Calculated properties

* Fe4Sm2Ba2O11 (Cmmm): r2SCAN+U n(O 2p) per atom summed over filled states 5.2, centroid of the occupied O 2p PDOS (E_VBM = 0) -2.63 eV
* SnZrSr2O6 (P21/c): r²SCAN n(O 2p) per atom summed over filled states 5.1, centroid of the occupied O 2p PDOS (E_VBM = 0) -1.54 eV